DFT-r2SCAN run on LiCu2F6 (space group P321) finished: a-axis length = 4.972 Å, c lattice constant = 4.343 Å, density = 4.429 g cm⁻³, mean NN distance = 1.875 Å
DFT-r2SCAN run on ZnGeSe (space group P3m1) finished: a-axis length = 3.716 Å, c lattice constant = 4.911 Å, density = 6.136 g cm⁻³, mean NN distance = 2.656 Å